## K2Ga4O7 (space group P21/c)
r2SCAN+rVV10 results
electron effective mass: 0.36 m_e

## MgZn7O8 (space group P3m1)
r2SCAN, without spin-orbit coupling, over all directions results
electron effective mass: 0.24 m_e

## monoclinic WBi₂O₆ (space group C2/m)
r2SCAN+rVV10 results
electron effective mass: 2.09 m_e

## BiMg2O4 (space group Fd-3m)
HSE06 with spin-orbit coupling where it matters, over all directions results
remark: without spin-orbit coupling
electron effective mass: 0.67 m_e

## trigonal TiPrSbO₆ (space group P312)
HSE06 with spin-orbit coupling where it matters, over all directions results
remark: without spin-orbit coupling
electron effective mass: 0.99 m_e

## ilmenite SnZnO₃
HSE06 with spin-orbit coupling where it matters, over all directions results
electron effective mass: 0.24 m_e

## Pr3NbO7 (space group Cmcm)
HSE06 with spin-orbit coupling where it matters, over all directions results
remark: without spin-orbit coupling
electron effective mass: 2.67 m_e

## monoclinic ordered Ga₀.₁₂₅Al₀.₈₇₅N (space group Cm)
r2SCAN results
electron effective mass: 0.31 m_e

## monoclinic W₂LaKO₈ (space group C2/m)
r2SCAN+rVV10 results
electron effective mass: 6.48 m_e

## pyrochlore Zr₂Pr₂O₇
HSE06 with spin-orbit coupling where it matters, over all directions results
remark: without spin-orbit coupling
electron effective mass: 0.78 m_e

## cubic ScHo₃O₆ (space group Ia3̄)
HSE06 with spin-orbit coupling where it matters, over all directions results
remark: without spin-orbit coupling
electron effective mass: 0.61 m_e

## trigonal Sn₂ZrO₆ (space group P3̄1m)
HSE06 with spin-orbit coupling where it matters, over all directions results
electron effective mass: 0.40 m_e

## orthorhombic NbAgO₃ (space group Cmcm)
HSE06 with spin-orbit coupling where it matters, over all directions results
electron effective mass: 0.45 m_e

## hexagonal AlInBa₂O₅ (space group P6₃/mmc)
HSE06 with spin-orbit coupling where it matters, over all directions results
electron effective mass: 0.47 m_e

## triclinic TaBiO₄
r2SCAN+rVV10 results
electron effective mass: 1.36 m_e

## orthorhombic TaSbO₄ (space group Pnna)
HSE06 with spin-orbit coupling where it matters, over all directions results
electron effective mass: 1.63 m_e

## 2H-AlAgO₂
r2SCAN+rVV10 results
electron effective mass: 0.54 m_e

## orthorhombic Mg₂SiO₄ (space group Pbam)
HSE06 with spin-orbit coupling where it matters, over all directions results
electron effective mass: 0.40 m_e

## triclinic CrY₆Ge₂S₁₄ (space group P1)
r2SCAN+rVV10 results
electron effective mass: 2.75 m_e

## rhombohedral AlCdSbS (space group R3m)
r2SCAN+rVV10, without spin-orbit coupling, over all directions results
electron effective mass: 0.18 m_e

## trigonal Cu₂BaGeS₄ (space group P3₁21)
r2SCAN results
electron effective mass: 0.25 m_e

## PrAlTeO6 (space group P-31c)
HSE06 with spin-orbit coupling where it matters, over all directions results
remark: without spin-orbit coupling
electron effective mass: 0.56 m_e

## dolomite-type SrSnB₂O₆ (space group R3̄)
r2SCAN, without spin-orbit coupling, over all directions results
electron effective mass: 0.66 m_e

## PbNd2Si2S8 (space group Cc)
r2SCAN, without spin-orbit coupling, over all directions results
electron effective mass: 0.89 m_e